Calculated properties

[LAK] InGa2PSb2 (Cm), on the lattice of InGa2AsSb2: calculated direct band gap = 0.197 eV
[r2SCAN meta-GGA] S2 Te1 Zn3 (I2₁2₁2₁): calculated direct band gap = 1.576 eV
[HSE06 hybrid DFT] B3PAsSb (Cm), +1.6% uniaxial strain along [100], other dimensions held: calculated direct band gap = 1.639 eV
[TPSSh] Mg3BN3 (P4/mmm), +2% biaxial strain in the (001) plane, other dimensions held: calculated direct band gap = 1.011 eV
[r2SCANh+SOC] Al1 As1 Bi4 In4 (R3m), in the In₄AlAsSb₄ lattice: calculated direct band gap = 0.277 eV
[HSE06+D3] alpha-MgCl₂ (R-3m), [1-100], [11-20] shear strain component = +1.8%: calculated direct band gap = 7.048 eV, strain-induced change in total energy = 0.620 meV per atom, shear stress = 0.479 GPa [measured: unstrained MgCl2 (R-3m): band gap = 9.2 eV]
[DFT-LDA] W3MoSe8 (P-6m2), +2.4% biaxial strain in the (0001) plane: calculated direct band gap = 1.020 eV
[revM06] Hg1 Mg1 Te2 (R3m), in the MgCdTe₂ lattice: calculated direct band gap = 2.525 eV